Zn<sub>5</sub>Ag<sub>5</sub>La<sub>2</sub> (Pmmm, orthorhombic) by r²SCAN => Zn 3d PDOS per atom integrated over occupied states 10, band center ε_3d − E<sub>F</sub> of occupied Zn states -7.55 eV
MgNiSn2 (Cmcm) by r²SCAN => Ni 3d PDOS per atom integrated over occupied states 9.0, band center ε_3d − E<sub>F</sub> of occupied Ni states -2.26 eV, Sn 5s PDOS per atom integrated over occupied states 1.5, band center ε_5s − E<sub>F</sub> of occupied Sn states -7.75 eV, Sn 5p PDOS per atom integrated over occupied states 3.1, band center ε_5p − E<sub>F</sub> of occupied Sn states -3.87 eV
Ru<sub>3</sub>NiCr (P2<sub>1</sub>/m, monoclinic) by r²SCAN => Cr 3d PDOS per atom integrated over occupied states 4.9, band center ε_3d − E<sub>F</sub> of occupied Cr states -2.33 eV, Ni 3d PDOS per atom integrated over occupied states 8.8, band center ε_3d − E<sub>F</sub> of occupied Ni states -2.25 eV, Ru 4d PDOS per atom integrated over occupied states 7.2, band center ε_4d − E<sub>F</sub> of occupied Ru states -3.19 eV
Pu<sub>3</sub>CaRb<sub>4</sub>O<sub>8</sub> (R-3m, rhombohedral) by r2SCAN+U => Rb 4p PDOS per atom integrated over occupied states 5.9, band center ε_4p − E<sub>F</sub> of occupied Rb states -12.78 eV, Pu 6d PDOS per atom integrated over occupied states 1.3, band center ε_6d − E<sub>F</sub> of occupied Pu states -4.44 eV, Pu 5f PDOS per atom integrated over occupied states 5.1, band center ε_5f − E<sub>F</sub> of occupied Pu states -1.57 eV